YZn2Ga2 in I4/mmm by PET-OMat-S (machine-learned potential) → formation energy -0.41 eV atom⁻¹
MoRh2 in I4/mmm by r2SCAN+rVV10 → average DOS within approximately ±0.2 eV of the Fermi level 0.746 states/eV per atom, average Fermi velocity 5.626 10⁵ m/s